DFT results

[r²SCAN + spin-orbit coupling] MoWS4 [Amm2, orthorhombic], hole carriers (remark: The undoped crystal's own electrons and holes change the coefficient by 10 μV/K or more up to 10¹⁸ per cm³ at 900 K, and the second set's often at heavier doping and lower temperature too. Those values hang on the gap, and on giving electrons and holes the same relaxation time. r2SCAN usually makes a gap too narrow. HSE06 gives these bands a gap of 1.49 eV): absolute Seebeck coefficient S(T = 300 K) at doping level N = 1e+18 cm⁻³ = 459 uV/K, absolute Seebeck coefficient S(T = 300 K) at doping level N = 1e+19 cm⁻³ = 265 uV/K, absolute Seebeck coefficient S(T = 300 K) at doping level N = 1e+20 cm⁻³ = 99 uV/K, absolute Seebeck coefficient S(T = 300 K) at doping level N = 1e+21 cm⁻³ = 26 uV/K
[r²SCAN + spin-orbit coupling] rhombohedral NdOF, hole carriers: absolute Seebeck coefficient S(T = 300 K) at doping level N = 1e+18 cm⁻³ = 713 uV/K, absolute Seebeck coefficient S(T = 300 K) at doping level N = 1e+19 cm⁻³ = 515 uV/K, absolute Seebeck coefficient S(T = 300 K) at doping level N = 1e+20 cm⁻³ = 316 uV/K, absolute Seebeck coefficient S(T = 300 K) at doping level N = 1e+21 cm⁻³ = 122 uV/K
[HSE06 + spin-orbit coupling] SnInAgS4 [Imma, orthorhombic], electron transport: absolute Seebeck coefficient S(T = 300 K) at doping level N = 1e+18 cm⁻³ = -281 uV/K, absolute Seebeck coefficient S(T = 300 K) at doping level N = 1e+19 cm⁻³ = -112 uV/K, absolute Seebeck coefficient S(T = 300 K) at doping level N = 1e+20 cm⁻³ = -40 uV/K
[r²SCAN + spin-orbit coupling] Mg7Si8O24 [C2/m, monoclinic], hole carriers (remark: The holes are so heavy that they may hop rather than move in bands, which the calculation assumes): absolute Seebeck coefficient S(T = 300 K) at doping level N = 1e+18 cm⁻³ = 723 uV/K, absolute Seebeck coefficient S(T = 300 K) at doping level N = 1e+19 cm⁻³ = 525 uV/K, absolute Seebeck coefficient S(T = 300 K) at doping level N = 1e+20 cm⁻³ = 324 uV/K, absolute Seebeck coefficient S(T = 300 K) at doping level N = 1e+21 cm⁻³ = 106 uV/K
[r²SCAN + spin-orbit coupling] LiB2N2H11 [P21/c, monoclinic], hole carriers: absolute Seebeck coefficient S(T = 300 K) at doping level N = 1e+18 cm⁻³ = 741 uV/K, absolute Seebeck coefficient S(T = 300 K) at doping level N = 1e+19 cm⁻³ = 543 uV/K, absolute Seebeck coefficient S(T = 300 K) at doping level N = 1e+20 cm⁻³ = 346 uV/K, absolute Seebeck coefficient S(T = 300 K) at doping level N = 1e+21 cm⁻³ = 164 uV/K
[HSE06 + spin-orbit coupling] Ta2Bi2SrO9 [I4/mmm, tetragonal], electron transport: absolute Seebeck coefficient S(T = 300 K) at doping level N = 1e+18 cm⁻³ = -530 uV/K, absolute Seebeck coefficient S(T = 300 K) at doping level N = 1e+19 cm⁻³ = -335 uV/K, absolute Seebeck coefficient S(T = 300 K) at doping level N = 1e+20 cm⁻³ = -158 uV/K, absolute Seebeck coefficient S(T = 300 K) at doping level N = 1e+21 cm⁻³ = -26 uV/K
[r²SCAN + spin-orbit coupling] Al2SrS4 [Cccm, orthorhombic], electron transport: absolute Seebeck coefficient S(T = 300 K) at doping level N = 1e+18 cm⁻³ = -486 uV/K, absolute Seebeck coefficient S(T = 300 K) at doping level N = 1e+19 cm⁻³ = -290 uV/K, absolute Seebeck coefficient S(T = 300 K) at doping level N = 1e+20 cm⁻³ = -123 uV/K, absolute Seebeck coefficient S(T = 300 K) at doping level N = 1e+21 cm⁻³ = -36 uV/K
[HSE06 + spin-orbit coupling] In2ZnSe3S [P1, triclinic], electron transport: absolute Seebeck coefficient S(T = 300 K) at doping level N = 1e+18 cm⁻³ = -269 uV/K, absolute Seebeck coefficient S(T = 300 K) at doping level N = 1e+19 cm⁻³ = -104 uV/K, absolute Seebeck coefficient S(T = 300 K) at doping level N = 1e+20 cm⁻³ = -28 uV/K
[HSE06 + spin-orbit coupling] Rb2KInF6 [Fm-3m], electrons: absolute Seebeck coefficient S(T = 300 K) at doping level N = 1e+18 cm⁻³ = -415 uV/K, absolute Seebeck coefficient S(T = 300 K) at doping level N = 1e+19 cm⁻³ = -223 uV/K, absolute Seebeck coefficient S(T = 300 K) at doping level N = 1e+20 cm⁻³ = -73 uV/K
[HSE06 + spin-orbit coupling] GeSiSe3 [C2/m], holes: absolute Seebeck coefficient S(T = 300 K) at doping level N = 1e+18 cm⁻³ = 563 uV/K, absolute Seebeck coefficient S(T = 300 K) at doping level N = 1e+19 cm⁻³ = 365 uV/K, absolute Seebeck coefficient S(T = 300 K) at doping level N = 1e+20 cm⁻³ = 175 uV/K, absolute Seebeck coefficient S(T = 300 K) at doping level N = 1e+21 cm⁻³ = 21 uV/K
[HSE06 + spin-orbit coupling] Nb3AgO8 [Ibam, orthorhombic], hole carriers: absolute Seebeck coefficient S(T = 300 K) at doping level N = 1e+18 cm⁻³ = 738 uV/K, absolute Seebeck coefficient S(T = 300 K) at doping level N = 1e+19 cm⁻³ = 539 uV/K, absolute Seebeck coefficient S(T = 300 K) at doping level N = 1e+20 cm⁻³ = 341 uV/K, absolute Seebeck coefficient S(T = 300 K) at doping level N = 1e+21 cm⁻³ = 150 uV/K
[r²SCAN + spin-orbit coupling] monoclinic WCdSr2O6, electron transport: absolute Seebeck coefficient S(T = 300 K) at doping level N = 1e+18 cm⁻³ = -637 uV/K, absolute Seebeck coefficient S(T = 300 K) at doping level N = 1e+19 cm⁻³ = -440 uV/K, absolute Seebeck coefficient S(T = 300 K) at doping level N = 1e+20 cm⁻³ = -258 uV/K, absolute Seebeck coefficient S(T = 300 K) at doping level N = 1e+21 cm⁻³ = -123 uV/K
[r²SCAN + spin-orbit coupling] Zn2Ti3O8 [C2/m], holes: absolute Seebeck coefficient S(T = 300 K) at doping level N = 1e+18 cm⁻³ = 689 uV/K, absolute Seebeck coefficient S(T = 300 K) at doping level N = 1e+19 cm⁻³ = 492 uV/K, absolute Seebeck coefficient S(T = 300 K) at doping level N = 1e+20 cm⁻³ = 300 uV/K, absolute Seebeck coefficient S(T = 300 K) at doping level N = 1e+21 cm⁻³ = 138 uV/K
[r²SCAN + spin-orbit coupling] MgP2 [P43212, tetragonal], electron transport: absolute Seebeck coefficient S(T = 300 K) at doping level N = 1e+18 cm⁻³ = -524 uV/K, absolute Seebeck coefficient S(T = 300 K) at doping level N = 1e+19 cm⁻³ = -326 uV/K, absolute Seebeck coefficient S(T = 300 K) at doping level N = 1e+20 cm⁻³ = -136 uV/K, absolute Seebeck coefficient S(T = 300 K) at doping level N = 1e+21 cm⁻³ = -37 uV/K
[HSE06 + spin-orbit coupling] TaAlCaO5 [C2/c, monoclinic], electron transport: absolute Seebeck coefficient S(T = 300 K) at doping level N = 1e+18 cm⁻³ = -574 uV/K, absolute Seebeck coefficient S(T = 300 K) at doping level N = 1e+19 cm⁻³ = -378 uV/K, absolute Seebeck coefficient S(T = 300 K) at doping level N = 1e+20 cm⁻³ = -203 uV/K, absolute Seebeck coefficient S(T = 300 K) at doping level N = 1e+21 cm⁻³ = -89 uV/K
[HSE06 + spin-orbit coupling] ZnCdGe2P4 [I-4, tetragonal], hole carriers: absolute Seebeck coefficient S(T = 300 K) at doping level N = 1e+18 cm⁻³ = 495 uV/K, absolute Seebeck coefficient S(T = 300 K) at doping level N = 1e+19 cm⁻³ = 306 uV/K, absolute Seebeck coefficient S(T = 300 K) at doping level N = 1e+20 cm⁻³ = 148 uV/K, absolute Seebeck coefficient S(T = 300 K) at doping level N = 1e+21 cm⁻³ = 48 uV/K